First-principles data

rhombohedral bismuth triselenide, Mo in an interstitial position (Mo_i) by r2SCAN+rVV10 -> Bader charge of the Mo atom (defect charge +3) 1.23 e